- SbAsSe₃(100) surface (Pnma), slab: large: the study of adsorption in HSE06 (starting from r2SCAN+rVV10's structures) CO adsorption energy (HSE06) -0.01 eV